Computed values

r2SCAN run on (110) SnPd2Ca2 surface in C2/c finished: work function Φ = 2.41 eV
PBEsol run on Nb6InSb in Pm-3, (211) surface finished: work function Φ = 4.01 eV
r2SCAN run on MnRhSn in P63/mmc, (11-24) surface finished: work function Φ = 4.39 eV
r2SCAN run on (101) Rh5Si3 surface in Pbam finished: work function Φ = 4.39 eV
r2SCAN run on (01-15) ZnPd3Ca2 surface in R-3m finished: work function Φ = 3.23 eV
PBEsol run on (101) Au2CaSi2 surface in I4/mmm finished: work function Φ = 3.38 eV
PBEsol run on (11-20) Zn4CuY surface in P-6m2 finished: work function Φ = 4.12 eV
r²SCAN+rVV10 run on (10-11) AgTe3 surface in R-3m finished: work function Φ = 4.57 eV
r2SCAN run on (10-10) HgPd surface in P63/mmc finished: work function Φ = 4.64 eV
r2SCAN run on Fe3Ni in Pm-3n, (211) surface finished: work function Φ = 4.19 eV
r2SCAN run on Li2In3Ge3 in Imm2, (100) surface finished: work function Φ = 4.41 eV
r2SCAN run on Sr4TiMo3O12 in P4/mmm, (112) surface finished: work function Φ = 3.19 eV
r2SCAN run on (110) Ag2CaSi2 surface in P4/nmm finished: work function Φ = 3.95 eV
r2SCAN run on (02-21) Pd3MgCa2 surface in R-3m finished: work function Φ = 3.14 eV
r2SCAN run on (101) Sn2CdCu5Te4Se4 surface in P-42m finished: work function Φ = 5.04 eV
r²SCAN+D4 run on LiZrTe2 in P-3m1, (10-10) surface finished: work function Φ = 4.43 eV